α-cristobalite SiO2(101) with 4.9 single silanols per nm², C atom (in a molecule with no bond to the surface; bonded to H and 2 C) of intact adsorbed acetylacetone (enol), coverage 0.61 per nm²
functional: HSE06 ΔSCF on r²SCAN+rVV10 geometries
remark: not checked against measurements
C 1s binding energy shift relative to C bonded to H and 2 C in gas-phase acetylacetone: 0.18 eV

non-crystalline In–Ga–Zn oxide with [In]:[Ga]:[Zn] = 10:1:1, O atom (neighbours In at 2.07 Å (which has 5 O), In at 2.10 Å (6 O), In at 2.13 Å (6 O); 2.88 Å from the defect) at an O vacancy (charge 0; the missing O was bonded to 3 In; nearest metals In at 1.9 Å, In at 2.0 Å, In at 2.3 Å, In at 3.5 Å and In at 3.8 Å)
functional: r2SCAN
remark: not checked against measurements; a learned potential made the glass; it may ionize in a larger cell; with the core hole its sign may differ
O 1s binding energy shift without final-state effects, relative to the O average in the defect-free film: -0.49 eV
initial-state O 1s core-level shift (CLS) from the same atom's binding energy in the pristine structure: 0.36 eV

silicon dangling bond with back bonds to two oxygen atoms and one silicon atom near the interface of SiO₂ with Si₀.₇₅Ge₀.₂₅(110) strained to match the silicon lattice, 1.4 Å into the amorphous SiO2 from interface 1, total charge 0, reaction: Si• + NH3 → Si-NH2 + H
functional: LC-ωPBE
remark: one path at one site in one model; the released atom ends up bonded, not free; an end point may not be fully relaxed; more than one step, with one saddle converged; the path dips below its end; not checked against measurements
activation energy for the reverse reaction, Ea,r: 0.58 eV

Ga₂O₃ in the amorphous state, Ga atom (bonded to 4 O; 2.38 Å from the defect) at an O vacancy holding one H (charge -1; as H on metal; the missing O was bonded to 4 Ga; nearest metals Ga at 1.2 Å, Ga at 1.5 Å, Ga at 3.2 Å, Ga at 3.4 Å and Ga at 3.4 Å)
functional: r2SCAN
remark: such values missed their lab check; a learned potential made the glass; metals trap two of the electrons, and in HSE06 such forms are almost never as stable as charge +1
⁷¹Ga quadrupolar coupling constant C_Q: 18.5 MHz
electric field gradient asymmetry parameter: 0.89

isolated neutral He–Re diatomic system, lowest electronic state found, positive when Re carries the partial positive charge
functional: scalar-relativistic r²SCAN
permanent dipole moment (PDM) at R = 2.4 Å: -1.04 D
permanent dipole moment (PDM) at R = 2.6 Å: -0.80 D
permanent dipole moment (PDM) at R = 2.8 Å: -0.60 D
permanent dipole moment (PDM) at R = 3 Å: -0.43 D
permanent dipole moment (PDM) at R = 3.25 Å: -0.28 D

InGaZnO4 (space group P2/m), Hf on In's site, with its cations ordered, in its lowest form at each charge
functional: DD-r²SCAN
remark: not checked against measurements
lowest principal elastic dipole moment at charge +1 and EF = Ev (positive sign: defect expands the lattice): -2.7 eV
middle eigenvalue of the elastic dipole tensor, charge state +1, EF at the valence band maximum (positive for lattice expansion): -0.2 eV
most positive principal value of the elastic dipole tensor for charge state +1, Fermi level pinned at the VBM (positive for an expansive defect): 3.2 eV

gas-phase reaction GeH2(NH3) → GeH2 + NH3
functional: a collision-limit estimate on CCSD(T)//PBE0-D3(BJ)
remark: not checked against measurements
common logarithm of an upper bound on the high-pressure-limit rate constant in s⁻¹ at 200 °C: 7.0
common logarithm of an upper bound on the high-pressure-limit rate constant in s⁻¹ at 300 °C: 8.6
common logarithm of an upper bound on the high-pressure-limit rate constant in s⁻¹ at 400 °C: 9.8

W(CO) on Si-terminated tetragonal WSi₂(112)
functional: optB88-vdW//rev-vdW-DF2
remark: the same calculation in rev-vdW-DF2 missed its lab check
formation energy referenced to solid W and gas-phase CH₄, H₂O and H₂: 1.94 eV

CCCCC(ads) → CCCC(ads) + C(ads) on mixed-terminated (Al/Sc) Al₃Sc(111)
functional: rev-vdW-DF2
remark: this method missed its lab check
activation energy from the adsorbed reactant: 1.47 eV

nisbite (nickel diantimonide), r2SCAN-optimized geometry with lattice parameters c < a < b
functional: r2SCAN
mean Fermi velocity vF: 7.15 ×10⁵ m/s

unsupported (110) nanosheet comprising 8 cationic layers of orthorhombic Pca21-ZrO₂, polar axis ∥ c, double-sided HCl adsorption at 1 per 37 Å² per face
functional: r²SCAN+rVV10
remark: not checked against measurements
tensile (+) or compressive (−) surface stress along the cell's 5.08 Å axis: -1.29 N/m
in-plane surface stress normal to the 5.08 Å lattice vector (positive = tensile): 0.79 N/m
magnitude of the surface shear stress along the 5.08 Å cell edge: 0.01 N/m

gaseous MnO3Cl, name: chlorotrioxomanganese
functional: r²SCAN-D4//ωB97X-D3(BJ)
remark: not checked against measurements; the double hybrid and the other functionals disagree
vertical ionization potential: 11.94 eV
adiabatic ionization energy (rearranged cation): 11.53 eV
EA (vertical): 3.06 eV
adiabatic electron affinity: 3.47 eV